1. NpTaO4 in C2/c: r²SCAN shear modulus 68 GPa, Young's modulus 176 GPa